amorphous InGaZnO$_4$, Zn atom (bonded to 4 O at 1.92 to 2.00 Å), sample 8, generated by quenching, no defect introduced
functional: r2SCAN with semicore states
remark: such values missed their lab check; a learned potential made the glass
C_Q(⁶⁷Zn): -15.6 MHz